Within PBE0-D3(BJ)//ωB97X-D3(BJ), the gas-phase dissociative electron attachment e⁻ + SiCl2(OMe2) → SiCl2⁻ + Me2O (remark: not checked against measurements) is found to have a thermochemical onset at 0 K of -0.64 eV.

Within HSE06-D3(BJ)//r2SCAN+rVV10, the etch step (*Si)2(*SiH)GeF + HF(g) → (*Si)2GeF2 + *SiH2 (HF breaking the Ge-Si dimer bond) on Si$_{0.5}$Ge$_{0.5}$(100)-(2×1), with one H on each dimer atom (initial bond lengths at one Ge site: Ge–F 1.76 Å, Ge–Si 2.40, 2.41, 2.45 Å, cell area 1.22 nm²) (remark: r2SCAN+rVV10 missed its lab check on barriers; one random arrangement of the alloy) is found to have an activation energy E$_a$, referenced to the adsorbed state of 1.62 eV, a transition state energy with respect to the separated reactants of 1.22 eV and a reverse barrier of 1.78 eV.

Within r2SCAN molecular dynamics, the O primary knock-on atom (PKA) in HfO$_2$ (monoclinic baddeleyite structure, axes a < b < c, β = 99°, bonded to 3 Hf, 192-atom cell at 0 K, kicked along [0.79 -1 0.68], 33° from pointing at a bonded neighbour, on a line that passes 1.0 Å from the O atom 2.6 Å ahead, one trajectory after a recoil of 29.7 eV) is found to have a final N$_{vac}$(Hf) of 0.00, a final N$_{vac}$(O) of 1, a final count of defect atoms (interstitials + shifted atoms + antisites) of 2, a N$_{repl}$ (same-species replacements) of 1 and a final PKA distance d$_{final}$ from its starting site of 4.9 angstrom.

Within rev-vdW-DF2, the reaction Rh(CH2CHCH2)(CO)2(g) + 5/2 chd(g) → Rh(s) + 5/2 C6H6(g) + CH3CHCH2(g) + 2 CO(g) + 2 H2(g) (chd: 1,3-cyclohexadiene) (remark: this method missed its lab check, putting depositions too far uphill) is found to have an electronic energy of reaction of 0.19 eV, a reaction Gibbs energy at 200 °C with all gaseous species at partial pressures of 1 bar of -2.72 eV, a reaction Gibbs energy at 300 °C with all gaseous species at partial pressures of 1 bar of -3.22 eV and a reaction Gibbs energy at 400 °C with all gaseous species at partial pressures of 1 bar of -3.72 eV.

substitutional N on the O site in amorphous Ga-Zn-O (Ga:Zn = 1:2) (O site originally coordinated by Ga (1.89 Å) and three Zn (1.96, 2.01 and 2.02 Å)) was studied in HSE06 hybrid DFT (remark: a learned potential made the glass; not checked against measurements, and a related check on crystals missed; a single hole may be bound too weakly; one site in one model), where its defect correlation energy U_eff equals -0.22 eV.

the Na–P pair (neutral atoms, isolated) (lowest-energy state found, with respect to the isolated atoms) was studied in scalar-relativistic ωB97M-V (remark: not checked against measurements), where its E$_{int}$ at R = 0.8 Å equals 96.69 eV, its E$_{int}$ at R = 0.9 Å equals 60.77 eV, its E$_{int}$ at R = 1 Å equals 39.82 eV, its E$_{int}$ at R = 1.1 Å equals 27.06 eV, its E$_{int}$ at R = 1.2 Å equals 18.94 eV and its E$_{int}$ at R = 1.3 Å equals 13.54 eV.

Within ωB97M-V//ωB97X-D3(BJ), the gas-phase dissociation InF2(OH)⁺ → InF2 + OH⁺ (remark: not checked against measurements) is found to have a D(0 K) of 5.22 eV.

Within PBE0-D3(BJ), the gas-phase reaction AlCl2(NHEt) → AlCl2(NH2) + C2H4 (remark: not checked against measurements) is found to have a heat of reaction at 298 K (ΔH, negative if exothermic) of 78.6 kJ mol⁻¹ and a reaction entropy at a temperature of 298 K and a pressure of 1 bar of 150 J/(mol K).

Within transition-state theory on optB88-vdW//r2SCAN+rVV10, the reaction HfCl4 → HfCl3* + Cl* at a full inhibitor layer of hexanethiol (bound by HexSH → C6H13S* + ½ H2; 6.1 per nm²) on clean Cu(111) (cell footprint 1.48 nm², gas pressure set to 10 Pa) (remark: not checked against measurements; a product has no bond to the surface, and might desorb; an inhibitor lifts off the surface, over an unknown barrier; from a constrained structure, not a true saddle; includes a rearrangement of the surface; the inhibitors move aside, over an unknown barrier; the top may be a constrained point on the way into the layer; with estimated vibrations) is found to have a log10(k$_{rev}$/s⁻¹) at 250 °C of 2.3.

A B$_{\mathrm{i}}$ center in monoclinic ZrO$_2$ in P2$_1$/c was studied in HSE06 hybrid DFT (remark: a lower state may be missing; a further charge may be stable; this method missed its lab check), where its upper limit of the stable charge-state range equals 3 e and its q$_{min}$ (lowest stable charge state) equals -1 e.

Within LAK on r2SCAN geometries, a Ga atom (bonded to 4 O; 3.76 Å from the defect) at an O vacancy (charge 0; the missing O was bonded to 3 In; nearest metals In at 1.8 Å, In at 2.2 Å, In at 2.3 Å, In at 2.8 Å and Ga at 3.8 Å) in indium gallium oxide (amorphous, 3 In per 1 Ga) (remark: such values missed their lab check; a learned potential made the glass) is found to have a ⁷¹Ga QCC (C_Q) of 20.2 MHz.

Within CCSD(T)//ωB97X-D3(BJ), the gas-phase dissociation TeO2F2 → TeO2F + F (remark: not checked against measurements) is found to have a BDE(0 K) of 3.70 eV.